| Formula | Symmetry | Case | Functional | Remark | Defect formation energy [eV] |
|---|---|---|---|---|---|
| Mg$_4$Pt$_2$GaSi | P$\bar{6}$m2 | neutral Pt-on-Ga antisite (Pt$_\text{Ga}$), relative to the pure elements, supercell of 32 atoms | r2SCAN | doubtful | 1.11 |
| Pd$_5$SnSe$_2$ | - | neutral Se-on-Sn antisite (Se$_\text{Sn}$) in a sheet, relative to the pure elements, supercell of 32 atoms | HSE06 | doubtful: it includes the strain energy of another functional's geometry | 2.60 |